DFT results

Q: What does PBEsol on r²SCAN geometries give for nickel on a lattice site in Rh (space group Fm-3m) (remark: not checked against measurements)?
A: The solution energy of Ni relative to bulk Ni is 0.27 eV.

Q: What does r²SCAN+rVV10 + harmonic transition-state theory on rescaled rev-vdW-DF2 geometries and vibrations give for C in-diffusion at Al/Ni-terminated NiAl(110) (1.4 C atoms/nm², from its most stable site up to 2.15 Å deep to that 2.15 to 4.3 Å deep) (remark: not checked against measurements; a whole plane shifted sideways, so it may depend on the slab's size)?
A: The rate constant at 200 °C expressed as log₁₀(k/s⁻¹) is 2.0, the rate constant at 300 °C expressed as log₁₀(k/s⁻¹) is 3.9 and the rate constant at 400 °C expressed as log₁₀(k/s⁻¹) is 5.3.

Q: What does RPBE//r²SCAN+rVV10 give for the reaction Hf(hfac)2* + 2 F* → Hf vacancy + HfF2(hfac)2(g) at a top Hf atom (originally bonded to 6 F) on amorphous HfOF2 (1.39 nm² cell) (remark: not checked against measurements; a state may be metastable; crowded by its periodic images; one site of one small amorphous model)?
A: The etch product desorption energy is -0.27 eV.

Task: estimate the B2GP-PLYP-D3(BJ)//ωB97X-D3(BJ) result for the process RuH2Cl(g) + e⁻ → RuH2⁺(g, rearranged) + Cl(g) + 2e⁻ (remark: not checked against measurements; a species has a lower, rearranged form).
Answer: thermochemical threshold at 0 K 10.75 eV

Q: What does r²SCAN+rVV10 give for the reaction Al* + 3 F* + SiI4(g) → AlF2I(g) + SiFI3(g) at the added Al atom (originally bonded to 5 F) on α-AlF3(01-12) carrying one AlF3 adspecies (1.92 nm² cell) (remark: this method missed its lab check on which materials etch)?
A: The overall reaction energy per atom removed is 3.26 eV.

Q: What does ωB97M-V/SMD//B3LYP-D4 with 12 explicit outer waters give for the aqueous equilibrium [SiO2F2]²⁻ + HF + H2O ⇌ [SiF3(OH)3]²⁻ (remark: not checked against measurements, and ωB97M-V/SMD's mean absolute error on binding constants is 1.8 log units)?
A: The log K value for the reaction at 25 °C is 4.6 and the standard reaction free energy ΔG° at 25 °C is -26.3 kJ mol⁻¹.

Task: estimate the DFT-LDA result for wurtzite-phase Al0.75Sc0.25N in which phosphorus occupies 8.33% of the anion positions (stress-free, one quasi-random Al36Sc12P4N44 cell, single domain) (remark: the same calculation in r2SCAN+rVV10 missed its lab check).
Answer: d33 16.4 pm/V, d31 -5.6 pm/V, d15 -2.6 pm/V and d33,f piezo coefficient of a clamped thin film (c-axis direction) 10.71 pm/V

Q: What does DD-PBE0 on HSE06 geometries give for the zinc vacancy in InGaZnO4 (space group P2/m) (Ga and Zn ordered in rows, charge -1, spin 1/2, about Cs symmetry, nucleus: Zn with 4 O at 1.96 to 2.02 Å, 4.39 Å from the atom with the most spin) (remark: this charge is never the stable one)?
A: The CQ(⁶⁷Zn) is 6.34 MHz and the integrated spin magnetization in the atom's Voronoi volume is 0.002 electrons.

Q: What does PBEsol ΔSCF on r²SCAN+rVV10 geometries give for an O atom (bonded to C) of intact adsorbed CO on clean (110)-oriented RuAl surface (coverage 1.00 per nm²) (remark: not checked against measurements)?
A: The O 1s XPS chemical shift referenced to O bonded to C in the free CO molecule after addition of the adsorbate-free surface's work function is -6.12 eV.

Task: estimate the spin-polarized r²SCAN+rVV10 on geometries relaxed without spin result for FE PbTiO3 (tetragonal, P4mm, (001) orientation) between the Ir-terminated faces of two IrAl(001) electrodes shorted together (16 cation planes thick, ending in TiO2 below and PbO above, CsCl-type IrAl strained to fit the film, abrupt single-domain model, polarized toward the top interface) (remark: the same calculation in HSE06 missed its lab check; the electrode is strained by up to 8.3%).
Answer: Schottky barrier for electrons ΦBn (P away from the contact) 0.79 eV, electron barrier Φe at the interface with positive bound polarization charge 0.75 eV, EF − EV at the interface that the polarisation points away from 1.25 eV and EF − EV at the interface that the polarisation points towards 1.29 eV

Task: estimate the r²SCAN+rVV10 result for Ti-doped tetragonal HfO2 (P42/nmc) with 6.25% of the cation sites substituted (stress-free, one quasi-random Hf30Ti2O64 cell) (remark: this method missed its lab check).
Answer: total energy relative to the ferroelectric orthorhombic phase (Pca21) 62.0 meV per formula unit

Task: estimate the r²SCAN+rVV10 result for the ligand transfer F* + Si(CH3)4 → CH3* + SiF(CH3)3, which hands CH3 to a top Ti atom (originally bonded to 4 O and 2 F) on anatase TiO2(101) covered with 10.3 F per nm² (1.16 nm² cell).
Answer: C-Ti distance of the newly formed bond in the product 2.05 Å

Task: estimate the rev-vdW-DF2//r²SCAN+rVV10 result for ZrCl4 adsorbate on a clean bixbyite In2O3(111) slab (coverage 0.56 per nm², reacted: split into ZrCl3 (on In and O) and Cl (on In), 1 Zr-Cl bond opened) (remark: not checked against measurements; other products may be lower).
Answer: reaction energy for chemisorption from the gas, with reaction at the surface (negative = exothermic) -2.91 eV

Q: What does CCSD(T)//ωB97X-D3(BJ) give for the gas-phase dissociative electron attachment e⁻ + GaCl2(OH) → GaCl2 + OH⁻ (remark: not checked against measurements)?
A: The thermochemical threshold at 0 K is 2.57 eV.

Task: estimate the HSE06 hybrid DFT result for In-doped wurtzite Al0.67Sc0.33N with In on 4.17% of cation sites (stress-free, one quasi-random Al30Sc16In2N48 cell, single domain) (remark: the same calculation in r2SCAN+rVV10 missed its lab check).
Answer: d33 22.2 pm/V, d31 -8.0 pm/V, d15 -2.4 pm/V and d33,f piezo coefficient of a clamped thin film (c-axis direction) 11.95 pm/V

Q: What does r2SCAN meta-GGA give for interstitial W in B4C (space group Cm)?
A: The shortest W–C bond length, q = +2 is 1.93 Å, the shortest W–B bond length, q = +1 is 1.98 Å, the shortest W–B bond length, q = 0 is 1.95 Å, the shortest W–B bond length, q = -1 is 1.97 Å, the shortest W–B bond length, q = -2 is 2.01 Å and the shortest W–B bond length, q = -3 is 2.00 Å.